Calculated properties

Compound & Space group & Functional & Remark & Result & observed \\
\hline
KNbO₂ & P6₃/mmc, No. 194 & rev-vdW-DF2 & - & atomic volume 12.6 Å³ per atom & - \\
θ-Al2O3 & C2/m & r²SCAN & - & calculated direct band gap 5.86 eV & Al2O3 (α, R-3c): band gap = 8.7 eV (single crystal) \\
ZrBrCl & P3̄m1, No. 164 & HSE06 & - & calculated direct band gap 1.91 eV & - \\
RaBa₃Ta₂O₉ & P6₃/m, No. 176 & r2SCAN+rVV10 & - & calculated band gap Eg 4.54 eV & - \\
Ca2LaH2F5 & Imm2 & r²SCAN & - & ρ 4.12 g/cm^3; ΔE vs. competing phases 58 meV atom⁻¹; E_coh per atom 4.99 eV atom⁻¹ & - \\
Li₂MoO₄ & I4̄2m, No. 121 & r²SCAN & without LO-TO splitting & maximum zone-center phonon frequency (no LO-TO splitting) 909 cm⁻¹ & - \\
TiRuB & P6̄2m, No. 189 & r²SCAN & - & calculated band gap Eg 0.00 eV & - \\
LuMnCoB₂ & I4̄m2, No. 119 & PBE & - & formation enthalpy -0.48 eV atom⁻¹ & - \\
Li₂OsO₄ & C2/m, No. 12 & r²SCAN & - & ρ 5.77 g/cm^3; ΔE vs. competing phases 45 meV atom⁻¹; E_coh per atom 4.83 eV atom⁻¹ & - \\
Mn₂SnSeS₃ & Amm2, No. 38 & HSE06 & - & calculated band gap Eg 1.03 eV & - \\
Zr2NH3 & P-3m1 & r²SCAN & - & ρ 6.37 g/cm^3; ΔE vs. competing phases 127 meV atom⁻¹; N(EF) 0.30 per eV per atom & - \\
LiNb₂O₅ & Cmcm, No. 63 & r²SCAN & - & formation enthalpy -2.75 eV atom⁻¹ & - \\